| crystal | system | method | remark | Zn 2p3/2 core ionization energy (relative to the vacuum level of the surface with no adsorbate, calibrated using one experimental peak) [eV] |
|---|---|---|---|---|
| hydroxylated wurtzite ZnO(0001) surface with 5.6 OH per nm² in bridge sites | surface Zn atom (bonded to 3 O, and to O of the adsorbate; 1.4 Å below the adsorbate-free surface's top heavy atom) beside the adsorbed product of the step O-InMe2* + H2O → O-InMe(OH)* + CH4 (earlier: InMe3 binds at O-H and loses Me as CH4), adsorption density 0.92 nm⁻² | PBEsol ΔSCF on r²SCAN+rVV10 geometries | its lab check passed, but had no case like this; the slab has an unscreened polarization field; the slab's own field lowers the top's lines by roughly 0.2 eV against the substrate's; its calibration, in a metal, may not carry over; the product may have lower forms | 1023.98 |
| bare a-InGaZnO4 surface | surface Zn atom (bonded to 3 O, and to 2 F of the adsorbate; 3.1 Å below the adsorbate-free surface's top heavy atom) beside reacted F2 (split into F (on Ga and Zn) and F (on Zn)), adsorption density 0.86 nm⁻² | PBEsol ΔSCF on r²SCAN+rVV10 geometries | its lab check passed, but had no case like this; one small patch, and a learned potential made the glass; its calibration, in a metal, may not carry over; other products may be lower | 1027.40 |